r²SCAN+rVV10 predicts that La6PdI10 (No. 164) has a formation energy of -1.54 eV/atom.
PET-MAD, anharmonic (SCPH), static frequency at 300 K, on a structure that the potential relaxed and DFT didn't predicts that PbBiO2F (No. 2) (temperature: 300) has a static frequency of the lowest optical mode at Γ at 300 K by SCPH in a learned potential of 52 cm⁻¹.
HSEsol predicts that Cs2ZnBrCl3 (No. 19) has a calculated band gap of 5.73 eV.
r2SCAN meta-GGA gives LiNpBi (No. 129) a calculated band gap of 0.00 eV.
r2SCAN meta-GGA predicts that K2PdSe2 (No. 71) has a volume of 27.1 Å³/atom.
r2SCAN meta-GGA predicts that ZrIrBe (No. 189) has a bulk modulus of 197 GPa.
DFT (PBE) gives PrBe2Si2 (No. 139) (remark: 4f levels left out) a calculated band gap of 0.00 eV.
r2SCAN meta-GGA predicts that CsNaCdO2 (No. 12) has a net magnetic moment of 0.00 μB/atom.
r²SCAN+rVV10 gives Zn2P2Se6 (No. 2) a volume of 24.1 Å³/atom.
r²SCAN+rVV10 predicts that BeZr6Br12 (No. 148) has a density of 4.95 g/cm³, an energy above competing phases of -42 meV/atom and a cohesive energy of 4.52 eV/atom.
r²SCAN+rVV10 gives Li3AgI4 (No. 31) a net magnetic moment of 0.00 μB/atom.
r2SCAN meta-GGA gives Li3AlP2 (No. 72) an electronic permittivity by r2SCAN of 6.21.